orthorhombic NiCoNb in Cmcm
functional: SCAN+rVV10
enthalpy of formation: -0.2 eV atom⁻¹

Zr3Rh2Cu in P4/mmm
functional: DFT (r2SCAN)
electronic density of states near the Fermi level (within about 0.2 eV): 0.739 states/eV per atom

CdClI in P21/m, +2.4% uniaxial strain along [001]
functional: HSE06+D3
computed lowest direct bandgap: 3.383 eV
elastic strain energy: 1.838 meV atom⁻¹
tension-positive uniaxial stress: 0.812 GPa

rhombohedral CuGeAsSe in R3m
functional: DFT-PBEsol
computed bandgap energy: 0.0 eV

Na2SeS in P63mc, +1.6% biaxial strain in the (10-10) plane, other dimensions held
functional: DFT (r2SCAN)
computed bandgap energy: 1.1 eV

cubic Pt7V in Fm-3m
functional: PBEsol+DMFT
maximum long-time d-shell magnetic moment in the paramagnetic phase: 1.350 Bohr magnetons
largest instantaneous d-shell magnetic moment: 2.254 Bohr magnetons
quasiparticle mass enhancement: 1.441

orthorhombic GaCu6Sb in Pmm2, [001]–[100] shear strain: +4.5%
functional: DFT-PBEsol
electronic density of states near the Fermi level (within about 0.2 eV): 0.270 states/eV per atom
elastic strain energy: 4.223 meV atom⁻¹
shear component of the stress tensor: 2.403 GPa

PdNiCuSn in Pmmm, +1.2% shear strain between [001] and [010]
functional: MACE-MPA-0 (machine-learned potential)
remark: without LO-TO splitting
highest Γ-point phonon frequency: 205 cm-1

TiMoAs2 in Pmc21
functional: DFT-PBEsol
electronic density of states near the Fermi level (within about 0.2 eV): 0.435 states/eV per atom

triclinic Mg2As2O7 in P-1
functional: DFT (r2SCAN)
electron effective mass: 0.43 m0

rhombohedral Ni2Pd3Co2 in R3m
functional: EAM (force field)
K0: 169 GPa

tetragonal Ni2IrSi6 in I4/mmm
functional: MACE-MPA-0 (machine-learned potential)
VRH shear modulus G: 45.21 GPa
VRH Young's modulus: 124.8 GPa
elastic stiffness coefficient c11: 231.2 GPa
elastic stiffness coefficient c12: 132.1 GPa
elastic stiffness coefficient c13: 152.3 GPa
elastic stiffness coefficient c33: 224.3 GPa

hexagonal LuKO2 in P63/mmc, at p = 10 GPa
functional: DFT-PBEsol
computed bandgap energy: 3.6 eV

triclinic TeSe3O in P1
functional: DFT-PBEsol
cell volume per atom: 24 A^3/atom

SiCl2F3I in Cmce, at 0.5 GPa
functional: r2SCAN+D3(BJ)
harmonic average of the effective mass of holes over crystal directions: 1.298 m0

tetragonal Al2LuLaO6 in P4/mmm
functional: DFT-PBEsol
enthalpy of formation: -3.3 eV atom⁻¹